r2SCAN+rVV10 predicts that the (110) face of monoclinic AgVP₂S₆ [P2/c, #13] (top layer half a plane of S, then S, Ag, P, half a plane of S and S) has a mean in-plane tensile surface stress of 0.1 N/m.